Simulation summary

formula  symmetry  system  functional  remark  result
dried amorphous SiO2, with strained, exposed Si and 1.4 free OH per nm²  -  surface Si atom (bonded to 5 O; 2.0 Å below the adsorbate-free surface's top heavy atom) beside reacted SiHCl3 (split into Cl3Si (on O) and H (on Si)), coverage 0.69 per nm²  HSE06 ΔSCF on r²SCAN+rVV10 geometries  its lab check passed, but had no case like this; one small patch, and a learned potential made the glass; the surface is metastable, as it has a lower form; other products may be lower  core-level Si 2p3/2 binding energy (from the vacuum level of the adsorbate-free surface, calibrated to one measured line) 109.67 eV; core-level Si 2p3/2 binding-energy shift (relative to the substrate's own line) 0.82 eV
native cobalt oxide, modelled as wurtzite CoO(0001) with 5.7 bridging OH/nm²  -  reaction MoOF4 → MoOF3* + F*, 1.40 nm² periodic slab model  r²SCAN+rVV10  other bonds change too  Bader charge of the reacting Co atom at the transition state 1.29 e; Bader charge of the reacting O atom at the transition state -1.00 e; Bader charge of the reacting Mo atom at the transition state 2.88 e; Bader charge of the reacting F atom at the transition state -0.78 e
gaseous SiMe(SiH3)  -  name: methyl(silyl)silicon  ωB97M-V//ωB97X-D3(BJ)  -  change in the cation's energy on relaxing from the neutral's geometry -0.51 eV; change in the anion's energy on relaxing from the neutral's geometry -0.17 eV
W(110) with its terrace covered by 5.3 Cl per nm²  -  etch step *WCl4 + *Cl → WCl5(g) (the W is an adatom, and takes Cl from the terrace), in-plane supercell area: 1.13 nm2  r²SCAN+rVV10  not checked against measurements; a higher saddle may lie on the way  activation barrier 0.59 eV; reverse barrier (from the adsorbed products) 0.14 eV
orthorhombic nickel silicide (NiSi)  Pnma  P interstitial defect (P_i)  PBEsol + defect scattering theory  not checked against measurements; a host atom left its site as it relaxed  residual resistivity in the dilute limit (averaged over directions) 30.6 μΩ cm per at.%
interstitial H in amorphous In-Ga-Zn oxide (In:Ga:Zn = 2:1:3)  -  162-atom sample no. 5, Fermi level at the conduction band minimum, against ½H2  HISS  a learned potential made the glass; the activation energy is too high, to judge by measurements; the highest saddle's energy is only estimated  lowest formation energy plus long-range migration barrier (charge +1) 0.49 eV
tetragonal (P42/nmc) ZrO2 with Y on 6.25% of the cation sites, Sc on 6.25% of the cation sites and compensating vacancies on 3.12% of the O sites  -  stress-free, one quasi-random Zr28Y2Sc2O62 cell  r²SCAN+rVV10  not checked against measurements  Hill bulk modulus 194 GPa; Hill shear modulus 63 GPa
aluminum antimonide (AlSb)  -  Al-site P (PAl), chemical potentials referenced to the elemental phases  r²SCAN+rVV10 with HSE06 band edges  not checked against measurements  formation energy with Fermi level in mid gap 2.22 eV; most stable charge with Fermi level in mid gap 0.00 e